DFT results

SrRhF6 in R-3m, (11-20) surface, 10.8 Å film by r²SCAN+D3(BJ) → ionization potential 7.79 eV